Calculated properties

the gas-phase dissociation SnMe3(OPh) → SnMe3 + OPh was studied in ωB97M-V//ωB97X-D3(BJ) (remark: not checked against measurements), where its energy required to break the bond at T = 0 K equals 2.95 eV.
the gas-phase dissociation nPrCOOH → CH3CH2CHC(O)OH + H (parent molecule: butyric acid) was studied in PBE0-D3(BJ)//ωB97X-D3(BJ) (remark: not checked against measurements), where its energy required to break the bond at T = 0 K equals 3.78 eV.
the gas-phase dissociation AlMe2(OH2) → AlMe2 + H2O was studied in r2SCAN-D4//ωB97X-D3(BJ) (remark: not checked against measurements), where its energy required to break the bond at T = 0 K equals 0.56 eV.
the gas-phase dissociation HfMe(OMe) → Hf(OMe) + CH3 was studied in B2GP-PLYP-D3(BJ)//ωB97X-D3(BJ) (remark: not checked against measurements), where its energy required to break the bond at T = 0 K equals 2.92 eV.
Within ωB97M-V//ωB97X-D3(BJ), the gas-phase dissociation AsMe2(iPr) → AsMe(iPr) + CH3 (remark: not checked against measurements) is found to have an energy required to break the bond at T = 0 K of 2.78 eV.
Within B2GP-PLYP-D3(BJ)//ωB97X-D3(BJ), the gas-phase dissociation tBuNHNH2 → (CH3)3CNNH2 + H (parent molecule: tert-butylhydrazine) (remark: not checked against measurements) is found to have an energy required to break the bond at T = 0 K of 3.30 eV.
the gas-phase dissociation Cu(acac)(PH3) → Cu(acac) + PH3 (acac: acetylacetonato) was studied in PBE0-D3(BJ)//ωB97X-D3(BJ) (remark: not checked against measurements), where its energy required to break the bond at T = 0 K equals 1.43 eV.
Within B2GP-PLYP-D3(BJ)//ωB97X-D3(BJ), the gas-phase dissociation SnMe3(OH) → SnMe2(OH) + CH3 (remark: not checked against measurements) is found to have an energy required to break the bond at T = 0 K of 2.86 eV.